* InGaZnO4 (amorphous, low density, 5.53 g/cm³), O atom (bonded to 3 Ga; 2.57 Å from the defect) at an O vacancy (charge +2; the missing O was bonded to 2 Ga and 2 Zn; nearest metals Zn at 2.1 Å, Ga at 2.3 Å, Ga at 2.4 Å, Zn at 2.4 Å and Ga at 2.9 Å): r²SCAN (remark: such values missed their lab check; a learned potential made the glass) C_Q(¹⁷O) 6.40 MHz, asymmetry parameter of the nuclear quadrupole interaction 0.26